InGaZnO4 (P2/m), vanadium (V, which isn't a vacancy) on Ga's site, Ga and Zn ordered in rows, charge +2, atom: Zn with 5 O at 1.96 to 2.27 Å, 3.4 Å from the defect | HSE06 ΔSCF on r²SCAN geometries (remark: such values missed their lab check, which had only other elements) | core-level Zn 2p binding-energy shift (relative to the perfect crystal) 0.85 eV